DFT results

At the optB88-vdW//r²SCAN+rVV10 level, the reaction [C2H3O2]* + Ru(cymene)(chd) → [C2H3O2]Ru(cymene)* + chd (Ru(cymene)(chd) = (1,3-cyclohexadiene)(p-cymene)ruthenium) at a full inhibitor layer of acetic acid (bound by AcOH → C2H3O2* + ½ H2; 5.6 per nm²), less one molecule per cell, on TiN(100) (clean surface) (1.78 nm² cell) (remark: not checked against measurements; a higher saddle may lie on the way; from a constrained structure, not a true saddle) shows an apparent barrier (transition state vs. separated reactants) of 2.46 eV and an activation barrier relative to the adsorbed state of 3.72 eV. According to r²SCAN+rVV10, the reaction RuO4 → RuO3* + O* at a full inhibitor layer of octylphosphonic acid (bound by OctPO3H2 → PC8H18O3* + ½ H2; 5.4 per nm²) on clean Cu(111) (1.48 nm² cell) (remark: not checked against measurements; a higher saddle may lie on the way; the inhibitors move aside, over an unknown barrier) has an apparent barrier (transition state vs. separated reactants) of 0.74 eV, an activation barrier relative to the adsorbed state of 1.24 eV and an increase in TS energy caused by the inhibitor, relative to the uninhibited surface, each at its best site of 3.55 eV. According to optB88-vdW//r²SCAN+rVV10, the reaction [C6H5N]H* + Zr(NMe2)4 → [C6H5N]Zr(NMe2)3* + HNMe2 (Zr(NMe2)4 = tetrakis(dimethylamido)zirconium) at a full inhibitor layer of aniline (bound by aniline + OH* → C6H6N* + H2O; 2.3 per nm²), less one molecule per cell, on hydroxylated monoclinic ZrO2(-111), with 4.5 bridging OH per nm² (1.33 nm² cell) (remark: not checked against measurements) has an apparent barrier (transition state vs. separated reactants) of -0.84 eV, an activation barrier relative to the adsorbed state of 1.24 eV, an adsorbed-product state energy with respect to the isolated reactants of -2.03 eV and a reaction energy from the separated reactants to the separated products of -2.36 eV. At the r²SCAN+rVV10 level, the reaction HfCl4 → HfCl3* + Cl* at a full inhibitor layer of aniline (bound by aniline → C6H6N* + ½ H2; 3.3 per nm²), less one molecule per cell, on clean Ru(10$\bar{1}$0) (0.92 nm² cell) (remark: not checked against measurements; r2SCAN+rVV10's magnetism here may be an artefact) shows an apparent barrier (transition state vs. separated reactants) of -1.27 eV, an activation barrier relative to the adsorbed state of 0.45 eV, an increase in TS energy caused by the inhibitor, relative to the uninhibited surface, each at its best site of 2.81 eV and an adsorbed-product state energy with respect to the isolated reactants of -2.15 eV. At the ωB97M-V//r²SCAN+rVV10 level, the reaction O-H* + LaCp3 → O-La(C5H5)2* + CpH (LaCp3 = tris(cyclopentadienyl)lanthanum) at a full inhibitor layer of butanethiol (bound by BuSH + OH* → C4H9S* + H2O; 3.3 per nm²), less one molecule per cell, on amorphous HfO2 with 6.7 OH per nm² (1.19 nm² cell) (remark: not checked against measurements; one patch of a glass that a learned potential made) shows an apparent barrier (transition state vs. separated reactants) of -0.66 eV, an activation barrier relative to the adsorbed state of 0.99 eV, an increase in TS energy caused by the inhibitor, relative to the uninhibited surface, each at its best site of 0.46 eV, an adsorbed-product state energy with respect to the isolated reactants of -1.21 eV and a reaction energy from the separated reactants to the separated products of -0.25 eV. At the optB88-vdW//r²SCAN+rVV10 level, the reaction HfCp(NMe2)3 → C11H22HfN3* + H* (by C-H scission; HfCp(NMe2)3 = (cyclopentadienyl)tris(dimethylamido)hafnium) at a full inhibitor layer of butyltrihydroxysilane (bound by Si(nBu)(OH)3 → SiC4H11O3* + ½ H2; 5.4 per nm²) on clean W(110) (1.48 nm² cell) (remark: not checked against measurements; a surface atom is drawn up, over an unknown barrier; from a constrained structure, not a true saddle; its electronic state is in doubt) shows an apparent barrier (transition state vs. separated reactants) of 9.05 eV, an activation barrier relative to the adsorbed state of 9.82 eV and an increase in TS energy caused by the inhibitor, relative to the uninhibited surface, each at its best site of 11.57 eV. At the r²SCAN+rVV10 level, the reaction InCp → In* + C5H5* (InCp = (cyclopentadienyl)indium) at a full inhibitor layer of (dimethylamino)trimethylsilane (bound by SiMe3(NMe2) → SiC5H14N* + ½ H2; 2.0 per nm²), less one molecule per cell, on clean Mo(110) (1.54 nm² cell) (remark: not checked against measurements) shows an apparent barrier (transition state vs. separated reactants) of -2.06 eV, an activation barrier relative to the adsorbed state of 0.38 eV, an increase in TS energy caused by the inhibitor, relative to the uninhibited surface, each at its best site of 0.53 eV and an adsorbed-product state energy with respect to the isolated reactants of -2.99 eV. At the rev-vdW-DF2//r²SCAN+rVV10 level, the reaction O-[C10H23Si]* + Ru(EtCp)2 → O-Ru(EtCp)* + [C10H23Si]EtCp (Ru(EtCp)2 = bis(ethylcyclopentadienyl)ruthenium) at a full inhibitor layer of (dimethylamino)dimethyl(octyl)silane (bound by SiMe2(nOct)(NMe2) + H* → SiC10H23* + C2H7N; 2.8 per nm²), less one molecule per cell, on amorphous SiO2 with 4.1 OH per nm² (1.45 nm² cell) (remark: not checked against measurements; from a constrained structure, not a true saddle; one patch of a glass that a learned potential made; the reference layer relaxed to a lower form; the slab has a lower form) shows an apparent barrier (transition state vs. separated reactants) of 4.71 eV and an activation barrier relative to the adsorbed state of 5.53 eV. At the r²SCAN+rVV10 level, the reaction O-H* + HfCl4 → O-HfCl3* + HCl at a full inhibitor layer of (dimethylamino)trimethylsilane (bound by SiMe3(NMe2) + H* → SiC3H9* + C2H7N; 2.8 per nm²) on OH-covered wurtzite CoO(0001) (5.7 bridging OH/nm²) as a model for the native oxide on Co (1.40 nm² cell) (remark: not checked against measurements; from a constrained structure, not a true saddle; the inhibitors move aside, over an unknown barrier; the top may be a constrained point on the way into the layer) shows an apparent barrier (transition state vs. separated reactants) of 0.97 eV and an increase in TS energy caused by the inhibitor, relative to the uninhibited surface, each at its best site of 3.49 eV. At the optB88-vdW//r²SCAN+rVV10 level, the reaction Hf(NMe2)4 → C8H23HfN4* + H* (by C-H scission; Hf(NMe2)4 = tetrakis(dimethylamido)hafnium) at a full inhibitor layer of butanethiol (bound by BuSH → C4H9S* + H*; 4.4 per nm²), less one molecule per cell, on clean NiSi(010) facet (space group No. 62 in the Pnma setting, shortest lattice vector b) (1.13 nm² cell) (remark: not checked against measurements; the inhibitors move aside, over an unknown barrier; the reference layer relaxed to a lower form; the slab has a lower form) shows an apparent barrier (transition state vs. separated reactants) of 1.00 eV and an increase in TS energy caused by the inhibitor, relative to the uninhibited surface, each at its best site of 2.57 eV. According to optB88-vdW//r²SCAN+rVV10, the reaction [C2H4S2]H* + Ru(EtCp)2 → [C2H4S2]Ru(EtCp)* + EtCpH (Ru(EtCp)2 = bis(ethylcyclopentadienyl)ruthenium) at a full inhibitor layer of 1,2-ethanedithiol (bound by ethanedithiol + NH2* → C2H5S2* + NH3; 3.4 per nm²) on amorphous Si$_{3}$N$_{4}$ with surface densities of 4.3 NH$_{2}$ and 4.3 NH per nm² (1.16 nm² cell) (remark: not checked against measurements; its edge-sharing tetrahedra may be unusually reactive; one patch of a glass that a learned potential made; the reference layer relaxed to a lower form; the slab has a lower form) has an apparent barrier (transition state vs. separated reactants) of 0.61 eV, an adsorbed-product state energy with respect to the isolated reactants of -0.42 eV and a reaction energy from the separated reactants to the separated products of 0.28 eV. According to rev-vdW-DF2//r²SCAN+rVV10, the reaction Mo(cht)(CO)2* + H2 → Mo(cht)(CO)(H2)* + CO on amorphous MoO3 with 4.1 OH per nm² (a model of molybdenum's native oxide), carrying the product of Mo(cht)(CO)3 → Mo(cht)(CO)2* + CO (1.46 nm² cell) (remark: not checked against measurements; from a constrained structure, not a true saddle; one patch of a glass that a learned potential made; the precursor's own reaction is doubtful) has an apparent barrier (transition state vs. separated reactants) of 0.62 eV. At the rev-vdW-DF2//r²SCAN+rVV10 level, the reaction O-H* + WF6 → O-WF5* + HF at a full inhibitor layer of (dimethylamino)trimethylsilane (bound by SiMe3(NMe2) + H* → SiC3H9* + C2H7N; 2.7 per nm²) on amorphous Al2O3 with 7.2 OH per nm² (1.11 nm² cell) (remark: not checked against measurements; one patch of a glass that a learned potential made; the slab has a lower form) shows an apparent barrier (transition state vs. separated reactants) of 1.27 eV, an increase in TS energy caused by the inhibitor, relative to the uninhibited surface, each at its best site of 1.74 eV, an adsorbed-product state energy with respect to the isolated reactants of 0.71 eV and a reaction energy from the separated reactants to the separated products of 0.29 eV.